DFT results

* ScTi2O5 [Cc]: r²SCAN+U (remark: not an altermagnet) degree of spin polarisation of a current flowing in the best direction 0.00 %, largest altermagnetic band splitting 0.00 eV, mean altermagnetic band splitting 0.000 eV
* MnWO4 (manganese(II) tungstate) [I41md]: r²SCAN+U (remark: not an altermagnet) degree of spin polarisation of a current flowing in the best direction 0.00 %, largest altermagnetic band splitting 0.00 eV, mean altermagnetic band splitting 0.000 eV
* MnMoO4 (manganese molybdate) [I41md]: r²SCAN+U degree of spin polarisation of a current flowing in the best direction 0.00 %, largest altermagnetic band splitting 0.00 eV, mean altermagnetic band splitting 0.000 eV, E(lowest non-altermagnetic order) − E(lowest altermagnetic order) -99.1 meV per magnetic atom
* VMo2O5 [Cc]: r²SCAN+U (remark: not an altermagnet, but too close in energy to one to be ranked) degree of spin polarisation of a current flowing in the best direction 0.00 %, largest altermagnetic band splitting 0.00 eV, mean altermagnetic band splitting 0.000 eV
* GaVO3 [R3c]: r²SCAN+U (remark: not an altermagnet) degree of spin polarisation of a current flowing in the best direction 0.00 %, largest altermagnetic band splitting 0.00 eV, mean altermagnetic band splitting 0.000 eV
* Mn2CoZn [P42/mnm]: r²SCAN degree of spin polarisation of a current flowing in the best direction 41 %, largest altermagnetic band splitting 0.44 eV, mean altermagnetic band splitting 0.049 eV, E(lowest non-altermagnetic order) − E(lowest altermagnetic order) 48.1 meV per magnetic atom
* CaFeN2 [I-42d]: r²SCAN degree of spin polarisation of a current flowing in the best direction 0.00 %, largest altermagnetic band splitting 0.22 eV, mean altermagnetic band splitting 0.042 eV, E(lowest non-altermagnetic order) − E(lowest altermagnetic order) 105.9 meV per magnetic atom